Calculated properties

Compound, Space group, Case, Theory, Remark, Result
oxygen vacancy with an added hydrogen atom near the interface of Al₂O₃ deposited on Al₀.₂₅Ga₀.₇₅N(0001), -, 0.8 Å from the Ga-face Al₀.₂₅Ga₀.₇₅N (0001) interface (interface 1) into the amorphous Al₂O₃, HISS, one site in one model; a nearby site is lower; a lower state of another sort isn't counted; a lower structure may be missing; not checked against measurements, binding energy (positive if bound) relative to a free H atom (Fermi level at mid-gap of Al0.25Ga0.75N) 2.98 eV
niobium metal (Nb), Im3̄m, "free-standing 1.17 nm thick (110) film, 5-atomic-layer slab, ordered H adsorption on the top side at a coverage of 6.4 × 10¹⁴ atoms/cm²", PBEsol on rescaled r2SCAN geometries, -, density of states at the Fermi level (per atom of the conductor) 1.17 states/(eV atom)
cobalt disilicide (CoSi₂), Fm3̄m, "fluorite-type structure, at 2 GPa hydrostatic tension, shear on (001) along [110] with other stresses relaxed, stress and strain relative to the dilated state", DFT-r2SCAN, the structure may change to another form before the highest stress; past the first instability in r2SCAN, volume change (at 31.5% shear strain) 3.7 %; volume change (at 35% shear strain) 4.7 %; volume change (at 38.5% shear strain) 5.9 %; volume change (at 40.2% shear strain) 6.7 %; volume change (at 42% shear strain) 12.2 %
Ta(CH₃)₃Cl₂ + HCOOH → Ta(HCOO)(CH₃)₂Cl₂ + CH₄ protolysis transition state in the gas phase, -, on the S = 0 spin surface, ωB97X-D3(BJ), -, Ta-C distance (breaking bond) 2.37 Å; Ta-C Mayer bond order (breaking bond) 0.73; H-O distance (breaking bond) 1.14 Å; H-O Mayer bond order (breaking bond) 0.59; Ta-O distance (forming bond) 2.19 Å; Ta-O Mayer bond order (forming bond) 0.48
Hf–O bond cleavage by H₃PO₄ in the hafnium silicate cluster model Hf(OSiH₃)₂(OH)-OSiH₃ in aqueous solution, -, "3 additional explicit water molecules, 1 M etchant, alternative to the lowest pathway found, incoming group binds to the metal first", LC-ωPBE-D3(BJ)/SMD//B3LYP-D4, "this method missed its lab check; rough, as a constrained structure stands in for a saddle; the metal has fewer neighbors than in many solids, so may react far more easily than its film; the metal may hold too few waters; ωB97M-V's barriers on metals are below measured ones; forms with a further bridge, which can be much lower, were left out", Gibbs energy barrier at 25 °C (largest rise from the reactants or any minimum reached first) 59.2 kJ/mol
bare (100) face of TiN, -, "C atom (in C4H12NSi; bonded to N and 3 C) of the adsorbed product of the step SiH2(NHtBu)2 → SiH2(NHtBu)* + NHtBu*, at a coverage of 0.86/nm²", r2SCAN on r2SCAN+rVV10 geometries, the program warned about the relaxation's electronic state; the product may have lower forms; the hole is probably overscreened in this small cell, "Bader charge of C (with the core hole, counting its charge) -0.72 e; adsorbate's gain of Bader electrons with the core hole (which overstates the charge transfer) 0.52"
(2×2)-O_fcc/Pt(111) at θ_O = 0.25, -, "surface O atom (bonded to Pt, and to C of the adsorbate; 0.9 Å above the adsorbate-free surface's top heavy atom) beside reacted acetic acid (split into C2H3O (on O and Pt) and OH (on Pt)), at a coverage of 0.94/nm²", r2SCAN on r2SCAN+rVV10 geometries, other products may be lower, "Bader charge of O (ground state) -1.08 e; Bader charge of O (with the core hole, counting its charge) -0.70 e"
initially clean Rh(111) after adsorption of 4.0 N atoms per nm², -, 0.75 nm² surface cell, r2SCAN+rVV10, its electronic state is in doubt; r2SCAN+rVV10's magnetism here may be an artefact, "mean Bader charge (added N bonded to 3 Rh, in an hcp hollow) -0.69 e; mean N-Rh bond length (added N bonded to 3 Rh, in an hcp hollow) 1.886 Å"
amorphous In-Ga oxide (In:Ga = 1:1), -, "Ga atom (bonded to 4 O; 3.48 Å from the defect) at an O vacancy (charge +2; the missing O was bonded to 3 Ga; nearest metals Ga at 2.2 Å, Ga at 2.2 Å, Ga at 2.8 Å, Ga at 2.9 Å and Ga at 3.5 Å)", HSE06 on r2SCAN geometries, such values missed their lab check; a learned potential made the glass, quadrupole coupling C_Q of ⁷¹Ga -13.9 MHz
"initially bare tetragonal SrTiO3(001), SrO-ended, after replacing 14.9 O per nm² by S", -, 1.21 nm² surface cell, r2SCAN+rVV10, "a rebuilt layer, which a real surface needn't reach; the slab may be too thin", highest occupied level of the slab's upper half (relative to vacuum) -5.07 eV; lowest unoccupied level of the slab's upper half (relative to vacuum) -3.95 eV
α-cristobalite SiO2(101) with 4.9 Cl per nm², -, "etch step (*O)3SiCl + HF(g) + HF(g) → (*O)2SiClF + *OH + HF(g) (HF breaking the Si-O back bond, with a second HF as the proton's relay), 1.63 nm² cell", RPBE//r2SCAN+rVV10, r2SCAN+rVV10 missed its lab check on barriers; a better way to the gas may need less, "overall barrier (largest rise from any state to a later one, desorption included) 1.28 eV"
HfZrO4, Pc, "Y on Hf's site next to a vacancy of O, polar orthorhombic phase, Hf and Zr in alternate (001) planes, charge -1, on the O site with 2 Hf at 2.12 to 2.24 Å and 2 Zr at 2.15 to 2.26 Å", DFT-r2SCAN, "such values missed their lab check, which had only other elements; the frozen core may make Hf's shifts 10 to 20% too large", initial-state Hf 4f binding-energy shift from the perfect crystal (one atom 2.8 Å from the defect's centre) -0.41 eV
amorphous oxide of In and Zn in the atomic ratio 1:1, -, "O atom (neighbours In at 2.03 Å (which has 5 O), In at 2.07 Å (6 O), In at 2.14 Å (6 O); 3.11 Å from the defect) at an O vacancy with one H 4.2 Å away (charge +1; as H on metal; the missing O was bonded to 3 In and 1 Zn; the metals nearest to the vacant site are In at 2.0 Å, In at 2.3 Å, In at 2.5 Å, Zn at 2.6 Å and Zn at 2.6 Å)", DFT-r2SCAN, "not checked against measurements; a learned potential made the glass; without the cell's charged background, about 0.2 eV higher per unit of positive charge; with the core hole its sign may differ", initial-state O 1s binding-energy shift (relative to its element's mean in the defect-free film) -0.34 eV; initial-state O 1s binding-energy shift (relative to the same atom without the defect) -0.46 eV
gas-phase ligand-exchange reaction MoBr₄ + BCl₃ → MoBr₃Cl + BBrCl₂, -, -, ωB97X-D3(BJ), -, Mo-Cl distance (new bond in the first product) 2.22 Å; Mo-Cl Mayer bond order (new bond in the first product) 1.13; Hirshfeld charge on the Mo in the first product 0.52 e; B-Br distance (new bond in the second product) 1.90 Å; B-Br Mayer bond order (new bond in the second product) 1.34; Hirshfeld charge on the B in the second product 0.14 e
cubic diamond (carbon), -, "Ge_C–V_C complex, charge +1, spin 1/2, about C2h symmetry, nucleus: C with 4 C at 1.51 to 1.55 Å, 1.51 Å from the atom with the most spin, mean of 4 alike", r2SCAN on HSE06 geometries, -, net spin on the atom (in its Voronoi cell) 0.005 electrons
wurtzite AlN, P63mc, "Y on Al's site next to Zr on Al's site, charge -1, spin 1, about Cs symmetry, nucleus: N with 2 Al at 1.80 Å, 1 Zr at 2.10 Å and 1 Y at 2.25 Å, 2.1 Å from the atom with the most spin", DFT-HSE06, sensitive to the k-mesh, net p spin on the atom (in its PAW sphere) 0.006 electrons
h-BN, P63/mmc, "N on B's site next to N on B's site, at the measured lattice, charge -1, spin 1/2, about C1 symmetry, nucleus: B with 3 N at 1.45 to 1.48 Å, 2.49 Å from the atom with the most spin", DFT-HSE06, "a lower, rearranged state exists; in a test radical the isotropic part was over 25% off the all-electron value", isotropic ¹¹B hyperfine coupling a 10.3 MHz; axial ¹¹B hyperfine coupling b (A∥ = a + 2b) 2.30 MHz
an extra W atom in amorphous LaAlO3, -, "charge 0, mean over cells' lowest sites", PBEsol on r2SCAN geometries, not checked against measurements; a learned potential made the glass, solution energy (against bulk W) 4.79 eV; solution energy (against a free W atom) -4.36 eV
H₃PO₄ attack on a SiF₃-N(CH₃)₂ cluster representing SiCN with Si–N bond rupture in aqueous medium, -, "with 3 extra explicit water molecules and 1 M etchant, via an associative route", ωB97M-V/SMD//B3LYP-D4, this method missed its lab check, "Gibbs energy of the reactant complex relative to the separated reactants (25 °C) 29.3 kJ/mol; Gibbs energy of the first transition state relative to the separated reactants (Si-O forms and 4 H transfers, 25 °C) 35.9 kJ/mol; Gibbs energy of the first intermediate relative to the separated reactants (adduct, 25 °C) -52.1 kJ/mol; Gibbs energy of the second transition state relative to the separated reactants (Si-O forms, 25 °C) -29.5 kJ/mol; Gibbs energy of the second intermediate relative to the separated reactants (adduct, 25 °C) -65.1 kJ/mol; Gibbs energy of the third intermediate relative to the separated reactants (adduct, 25 °C) -59.8 kJ/mol"
gaseous SiOBr, -, name: bromooxosilicon, G0W0@ωB97X-D3(BJ)//ωB97X-D3(BJ), not checked against measurements, "binding energy of occupied level 13 (counted from the highest, with levels of like energy grouped) 29.5 eV"
an N dangling bond (backed by two Si and one Ga) near the interface of Si3N4 on the polar faces of Al0.25Ga0.75N, -, "1.4 Å into the amorphous Si3N4 from interface 1, the metal face, (0001), of Al0.25Ga0.75N against Si3N4, total charge 0, reaction: N-H + H′2 → N-H′ + HH′", r2SCAN + harmonic transition-state theory, "one path at one site in one model; more than one step, with one saddle converged; only H's modes are counted; no tunnelling; not checked against measurements", "kinetic isotope effect on the forward rate, hydrogen over deuterium (at 125 °C) 4.7; kinetic isotope effect on the forward rate, hydrogen over deuterium (at 400 °C) 3.1; kinetic isotope effect on the reverse rate, hydrogen over deuterium (at 125 °C) 4.7; kinetic isotope effect on the reverse rate, hydrogen over deuterium (at 400 °C) 3.1"
Si₂Cl₆* → SiCl₂SiCl₃* + Cl* on the Si/Ti-terminated C54-TiSi₂(131) surface (lattice parameters a < b < c), -, -, harmonic transition-state theory on RPBE//rev-vdW-DF2, the saddle is mainly another motion than the bond's breaking, "log10 of the backward rate constant in s⁻¹ (300 °C, per site at unit coverages) -10.8; log10 of the reaction probability per collision from the gas (300 °C) -9.4"
amorphous In-Ga-Zn oxide (In:Ga:Zn = 1:4:1), -, "48 Ga atoms, defect-free, quenched sample 4", DFT-r2SCAN, not checked against measurements; a learned potential made the glass, "mean initial-state Ga 1s binding-energy shift (of the 27 bonded to 4 O, relative to the mean of all) 0.08 eV; mean initial-state Ga 1s binding-energy shift (of the 19 bonded to 5 O, relative to the mean of all) -0.11 eV"
TaBr₅···HN(CH₃)₂ reactant complex on the gas-phase protonolysis pathway to Ta(N(CH₃)₂)Br₄ + HBr, -, spin-zero state, PW6B95-D3(BJ)//ωB97X-D3(BJ), not checked against measurements, enthalpy at 298 K relative to the separated reactants -121.9 kJ/mol
hydroxylated α-Al₂O₃(0001) surface with 15.3 bridging OH groups per nm², -, "C atom (in C8H17Cu2N2; bonded to 3 H and C; C-C 1.51 Å) of the adsorbed product of the step O-H* + [Cu(iPr-amd)]2 → O-Cu2(iPr-amd)* + HiPr-amd (iPr-amd = N,N'-diisopropylacetamidinato), at a coverage of 0.73/nm²", r2SCAN ΔSCF on r2SCAN+rVV10 geometries, "its lab check passed, but had no case like this; the product may have lower forms", "core-level C 1s binding energy (from the vacuum level of the adsorbate-free surface, calibrated to one measured line) 289.83 eV"
hydroxylated hexagonal La₂O₃(0001) with a surface OH concentration of 10.0 × 10¹⁴ cm⁻², -, "C atom (in C7H11HfN; bonded to H, 2 C and Hf; one of 5 alike) of the adsorbed product of the step O-H* + O-Hf(C5H5)(NMe2)2* → (O)2Hf(C5H5)(NMe2)* + HNMe2 (earlier: HfCp(NMe2)3 binds at O-H and loses NMe2 as HNMe2), at a coverage of 0.83/nm²", PBEsol ΔSCF on r2SCAN+rVV10 geometries, "not checked against measurements; one of several forms of this termination; the surface is metastable, as it has a lower form; the product may have lower forms; a little less sure, as it converged slowly", "core-level C 1s binding-energy shift (relative to C bonded to H, 2 C and Hf in gaseous HfCp(NMe2)3) -1.19 eV"
pristine cobalt (0001) substrate, -, "surface Co atom (bonded to 9 Co, and to Hf of the adsorbate; 0.2 Å below the adsorbate-free surface's top heavy atom) beside intact adsorbed HfBr4, at a coverage of 1.19/nm²", r2SCAN ΔSCF on r2SCAN+rVV10 geometries, "its lab check passed, but had no case like this; its calibration, in a metal, may not carry over; about the mean of a spin-split line", "core-level Co 2p3/2 binding energy (from the Fermi level, calibrated to one measured line) 778.54 eV"
zinc-blende AlAs, F-43m, "vacancy of As next to interstitial H, charge -1, Cs symmetry, local vibrational mode: the highest of 5, mainly a stretch of Al-H", RPBE at r2SCAN's lattice, "rough, as the stretch pulls hard on its neighbours", "harmonic wavenumber (64-site cell, one k-point) 1704 cm-1"
"Mg-substituted InAlP₂ (P-4m2, 12.5% of the Al sublattice, dopant concentration 1.4×10²¹ cm⁻³)", -, "ordered alloy, neutral dopants in a periodic supercell, undoped r2SCAN lattice parameters, without SOC", HSE06 on r2SCAN geometries, not checked against measurements, Fermi level below the valence band edge (undoped host with as many holes in jellium) 0.317 eV
elementary step HCOOH* → HCO* + OH* over Mo(110) in the presence of 1.7 preadsorbed (CH₃)₃CN species per nm², -, surface cell area 1.75 nm², optB88-vdW//rev-vdW-DF2, the same calculation in rev-vdW-DF2 missed its lab check on clean surfaces' barriers, activation barrier from the adsorbed reactant 0.27 eV; reverse activation barrier from the separately adsorbed products 1.77 eV
Ga adatom on freestanding 1H-MoS₂ (monolayer) with one Mo atom substituted by Re, -, -, HSE06+rVV10 on r2SCAN+rVV10 geometries, not checked against measurements, barrier to pass through the sheet from where it lands 3.89 eV
amorphous oxide of Ga and Zn in the atomic ratio 1:5, -, "Zn atom (bonded to 4 O at 2.01 to 2.07 Å), melt-quench model no. 4, without defects", r2SCAN with semicore states, such values missed their lab check; a learned potential made the glass, quadrupole coupling C_Q of ⁶⁷Zn -17.6 MHz